Simulation summary

Si(100)-(2×1), with one Cl on each dimer atom, C atom (in C4H8O; bonded to 3 H and C) of reacted butanal (inserted into a surface Si-Si bond), coverage 0.85 per nm² by PBEsol ΔSCF on r²SCAN+rVV10 geometries (remark: other products may be lower) → core-level C 1s binding energy (from the vacuum level of the adsorbate-free surface, calibrated to one measured line) 289.92 eV
cubic titanium(III) nitride (Fm-3m), vacancy-assisted Na migration, substitutional on the Ti site, paired with a Ti vacancy, chemical potentials limited by the elemental phases or spontaneous vacancy formation, competing compounds neglected by RPBE on r²SCAN geometries (remark: the same calculation in r2SCAN missed its lab check; diffusion in real samples may be far faster) → activation energy of diffusion with equilibrium vacancies (Ti-rich) 5.28 eV, activation energy of diffusion with equilibrium vacancies (N-rich) 3.51 eV
decomposition step of surface-bound cyclic CCH2CH2CHCCHCH2CH to cyclic CCCH2CH2CCHCH2CH plus adsorbed H on Ir(111) by harmonic transition-state theory on optB88-vdW//rev-vdW-DF2 (remark: the same calculation in rev-vdW-DF2 missed its lab check on barriers) → log10 of the forward rate constant in s⁻¹ (200 °C) 9.7, log10 of the forward rate constant in s⁻¹ (300 °C) 10.3, log10 of the forward rate constant in s⁻¹ (400 °C) 10.8, log10 of the backward rate constant in s⁻¹ (300 °C, per site at unit coverages) 7.2
gas-phase ion-pair formation e⁻ + NEtMe → CH3NCHCH3⁺ + H⁻ + e⁻, parent molecule: ethylmethylaminyl radical by CCSD(T)//ωB97X-D3(BJ) (remark: not checked against measurements) → thermochemical threshold energy at 0 K 9.30 eV
hydroxylated α-Al2O3(0001), with 15.3 bridging OH per nm², band of the scissor of SiH2 bonded to Cl and O (mixed with the wag of SiH2 bonded to Cl and O; one mode per cell) at the reacting site after the step O-H* + SiH2Cl2 → O-SiH2Cl* + HCl, 1.4 nm² cell by r²SCAN+rVV10 (remark: such values missed their lab check in r2SCAN+rVV10; the product may have lower forms) → harmonic wavenumber 1027 cm-1, harmonic wavenumber with D in place of H 748 cm-1
gaseous HfO(OH), name: hydroxooxohafnium by ωB97M-V//ωB97X-D3(BJ) (remark: not checked against measurements) → vertical ionization energy 7.36 eV, adiabatic ionization energy 7.22 eV, vertical electron affinity 1.56 eV, adiabatic electron affinity 1.60 eV, anion vertical detachment energy 1.69 eV
monoclinic indium gallium zinc oxide (P2/m), V_Zn center, cation-ordered cell, M = 1 μB at charge +1, M = 0 μB at charge 0 by DD-r²SCAN (remark: one charge is never the lowest (negative U); such values missed their lab check) → relaxation energy (charge +1, from the geometry of charge 0) 1.43 eV, Huang Rhys factor (charge +1, from the geometry of charge 0) 41, effective phonon energy (charge +1, along the +1/0 configuration coordinate) 32 meV, relaxation energy (charge 0, from the geometry of charge +1) 1.66 eV, Huang Rhys factor (charge 0, from the geometry of charge +1) 45, effective phonon energy (charge 0, along the +1/0 configuration coordinate) 34 meV
CaAg (Cmcm) by TASK (remark: not checked against measurements) → ballistic conductance per area (across the (001) plane) 0.627 ×10¹⁵ S/m², ballistic conductance per area (across the (100) plane) 0.431 ×10¹⁵ S/m², ballistic conductance per area (across the (010) plane) 0.481 ×10¹⁵ S/m², ballistic conductance per area (across the (110) plane) 0.454 ×10¹⁵ S/m², ballistic conductance per area (across the (101) plane) 0.577 ×10¹⁵ S/m², ballistic conductance per area (across the (011) plane) 0.621 ×10¹⁵ S/m²
α-cristobalite SiO2(101) with 4.9 single silanols per nm², C atom (in a molecule with no bond to the surface; bonded to H and 2 C; one of 5 alike) of intact adsorbed benzaldehyde, coverage 0.61 per nm² by PBEsol ΔSCF on r²SCAN+rVV10 geometries (remark: not checked against measurements) → core-level C 1s binding-energy shift (relative to C bonded to H and 2 C in gaseous benzaldehyde, 1.38 and 1.40 Å from its heavy neighbours) -0.14 eV
c-[CCCHCHCHCH] adsorbed on RuAl(100) with Al termination by optB88-vdW//rev-vdW-DF2 (remark: the same calculation in rev-vdW-DF2 missed its lab check) → formation energy (against CH4(g) and H2(g)) 6.38 eV
electron-impact ion-pair formation from gas-phase Mg(SH) giving Mg⁺ + SH⁻ by CCSD(T)//ωB97X-D3(BJ) (remark: not checked against measurements) → thermochemical threshold energy at 0 K 7.34 eV
gaseous C2H5, name: ethyl radical by ωB97X-D3(BJ) → C-C distance 1.487 Å, shortest C-H bond length 1.083 Å, longest C-H bond length 1.101 Å
monoclinic hafnium dioxide (P21/c), P_O center, at the O site with 3 Hf neighbors (average distance 2.08 Å), spin moment 0 μB in the +7 charge state and 1 μB in the +6 charge state by r²SCAN (remark: it has rearranged away from the named sites; one charge is never the lowest (negative U); an unsure charge correction) → mass-weighted displacement ΔQ between the charge states (+7/+6) 3.80 amu^½ Å, largest displacement of an atom between the charge states (+7/+6) 0.51 Å
F-atom loss on electron ionization of gaseous LuF2 (products: LuF⁺ + F + 2 e⁻) by CCSD(T)//ωB97X-D3(BJ) (remark: not checked against measurements) → thermochemical threshold energy at 0 K 12.84 eV
elementary step WF6* + * → WF5* + F* on tetragonal WSi2(112) with Si termination by r²SCAN+rVV10//rev-vdW-DF2 (remark: this method puts whole depositions too far uphill) → reaction energy (each species adsorbed separately) -1.25 eV
gas-phase reaction MoOCl4 + SiH4 → Mo(O)HCl3 + SiH3Cl by r²SCAN-D4//PBE0-D3(BJ) (remark: not checked against measurements) → reaction enthalpy at 298 K -14.1 kJ/mol